KPt₄Bi₂ (space group No. 166)
functional: r2SCAN+rVV10
ρ: 12.79 g cm⁻³
E_compound − E_competing phases: 39 meV atom⁻¹
cohesive energy of the solid: 4.58 eV per atom
DOS at E_F: 0.37 per eV per atom

ThCuSi (space group No. 194)
functional: r2SCAN
max. atomic moment: 0.14 μB
saturation magnetization: 0.09 T
modulus of the electron spin polarization P(E_F): 51 %
energy advantage of parallel spin alignment over the best alternative arrangement: 12 meV per magnetic atom

Y₂Ni₃Ir (space group No. 166)
functional: r2SCAN
ρ: 9.59 g cm⁻³
E_compound − E_competing phases: -13 meV atom⁻¹
cohesive energy of the solid: 5.42 eV per atom
DOS at E_F: 1.05 per eV per atom

Ni₂ZnB (space group No. 12), treated as non-magnetic
functional: r2SCAN
formation energy: -0.3 eV per atom